A neutral Zn vacancy in Sc3Zn2Ga [P-3m1] (36-atom cell, from the pure elements) was studied in DFT (PBEsol), where its defect formation enthalpy ΔH$_{f}$ equals 1.6 eV.
Within SCAN+rVV10, the neutral V$_\text{Sc}$ defect (site 3 of 3) in Sc$_{5}$PtNi$_{4}$ [P4/mmm, tetragonal] (40-atom cell, μ$_{i}$ = μ$_{i}$(pure element)) (remark: doubtful: it includes the strain energy of another functional's geometry) is found to have a defect formation enthalpy ΔH$_{f}$ of 3.4 eV.
A neutral Al-on-Pt antisite (next to 1 Al, 2 Ge, 4 Pt and 4 Sc) in Sc2Pt4AlGe [Amm2] (24-atom cell, from the pure elements) was studied in rSCAN (remark: doubtful: it includes the strain energy of another functional's geometry), where its defect formation enthalpy ΔH$_{f}$ equals 1.1 eV.
The neutral Br$_\text{S}$ defect in RbTaSBr$_{4}$ [C2, monoclinic] (28-atom cell, μ$_{i}$ = μ$_{i}$(pure element)) was studied in HSE06+D3(BJ) (remark: doubtful: it includes the strain energy of another functional's geometry), where its defect formation enthalpy ΔH$_{f}$ equals 0.1 eV.
The neutral V$_\text{Ge}$ defect (site 2 of 2) in ordered Sn$_{0.5}$Ge$_{2.5}$N$_{4}$ [I$\bar{4}$, tetragonal] (28-atom cell, μ$_{i}$ = μ$_{i}$(pure element)) was studied in N12 (remark: doubtful: it includes the strain energy of another functional's geometry), where its defect formation enthalpy ΔH$_{f}$ equals 7.4 eV.
The neutral Mn$_\text{Pt}$ defect in MnPtCu$_{2}$ [P4/mmm, tetragonal] (32-atom cell, μ$_{i}$ = μ$_{i}$(pure element)) was studied in PET-OMat-S (machine-learned potential), where its defect formation enthalpy ΔH$_{f}$ equals 1.6 eV.
Within SevenNet-0+D3(BJ) (machine-learned potential), the neutral V$_\text{B}$ defect (site 1 of 2) in ordered In$_{0.5}$Al$_{1.5}$BP$_{3}$ [P3m1, trigonal] (36-atom cell, μ$_{i}$ = μ$_{i}$(pure element)) is found to have a defect formation enthalpy ΔH$_{f}$ of 1.4 eV.
The neutral Pd$_\text{Sc}$ defect in Sc$_{2}$PtPd [Fm$\bar{3}$m, cubic] (32-atom cell, μ$_{i}$ = μ$_{i}$(pure element)) was studied in DFT-LDA (remark: doubtful: it includes the strain energy of another functional's geometry), where its defect formation enthalpy ΔH$_{f}$ equals 0.9 eV.
A neutral Nb vacancy in Nb2AuC [R-3m] (28-atom cell, from the pure elements) was studied in HSE06 hybrid DFT (remark: doubtful: it includes the strain energy of another functional's geometry), where its defect formation enthalpy ΔH$_{f}$ equals 3.8 eV.
Within PET-OMat-S (machine-learned potential), the neutral V$_\text{Sn}$ defect (site 1 of 3) in ordered Sn$_{0.5}$Ge$_{0.5}$Te [C2, monoclinic] (36-atom cell, μ$_{i}$ = μ$_{i}$(pure element)) is found to have a defect formation enthalpy ΔH$_{f}$ of 0.6 eV.
Within DFT (PBEsol), the neutral V$_\text{S}$ defect (site 1 of 2) in Zr$_{2}$InS$_{4}$ [P2/m, monoclinic] (28-atom cell, μ$_{i}$ = μ$_{i}$(pure element)) is found to have a defect formation enthalpy ΔH$_{f}$ of 3.4 eV.
The neutral V$_\text{Ge}$ defect (site 3 of 7) in ordered Ge$_{3.5}$Si$_{1.5}$C$_{2}$ [Cm, monoclinic] (42-atom cell, μ$_{i}$ = μ$_{i}$(pure element)) was studied in PET-OMAD-S (machine-learned potential), where its defect formation enthalpy ΔH$_{f}$ equals 2.9 eV.
The neutral V$_\text{Au}$ defect (next to 7 In and 1 Sb) in Au$_{3}$In$_{4}$Sb$_{2}$ [P3m1, trigonal] (36-atom cell, μ$_{i}$ = μ$_{i}$(pure element)) was studied in DFT (PBEsol), where its defect formation enthalpy ΔH$_{f}$ equals 0.9 eV.
Within DFT-LDA, the neutral V$_\text{Zn}$ defect (site 1 of 2) in Cu$_{2}$Zn$_{3}$ [Fdd2, orthorhombic] (30-atom supercell, Zn-rich conditions) (remark: doubtful: it includes the strain energy of another functional's geometry) is found to have a defect formation enthalpy ΔH$_{f}$ of 0.9 eV.
The neutral In$_\text{i}$ defect in PdIn$_{6}$ [P4/mmm, tetragonal] (28-atom supercell, Pd-rich conditions) was studied in MS-B86bl (remark: doubtful: it includes the strain energy of another functional's geometry), where its defect formation enthalpy ΔH$_{f}$ equals 0.8 eV.
A neutral Pt-on-Rh antisite in Ru2RhPt [P4mm] (32-atom cell, from the pure elements) was studied in SG4 (remark: doubtful: it includes the strain energy of another functional's geometry), where its defect formation enthalpy ΔH$_{f}$ equals -0.2 eV.